DFT results

Calculations on Cs$_{2}$MoTlF$_{6}$(1 1 0) surface (Fm-3m) (10.1 Å film) with DFT-LDA yield a conduction band minimum below the vacuum level of 2.5 eV.

Measurements on the (110) surface of GaSb (F-43m) find an electron affinity of 4.06 eV (single crystal, (110) face, photoelectric threshold minus gap). Calculations on zinc-blende GaSb(1 1 0) surface (F-43m) (8.6 Å film) with DFT (PBE) yield a conduction band minimum below the vacuum level of 3.9 eV.